Calculated properties

ordered Ti₂Pt₂Al₀.₅In₀.₅Sb (space group I4̄) was studied in PET-OMat-S+D3(BJ) (machine-learned potential), where its ΔHf equals -0.79 eV/atom.